[HSE06+D3] HfPtS3Se [Pm], sheet, 1 layer: mean distance to the nearest neighbour = 2.426 Å, height between the outermost atoms = 3.022 Å, lattice constant a = 3.595 Å, lattice constant b = 5.993 Å
[HSE06] CsRbBr2F2 [I4mm], (110) surface, 11.8 Å film: calculated band gap = 3.96 eV